[PBE] rhombohedral Sc₂LaBO₆ in R32, no. 155, on the lattice of LaIn2BO6: average nearest-neighbor distance = 1.822 angstrom, average of the 6 shortest interatomic distances from the Sc site = 2.234 angstrom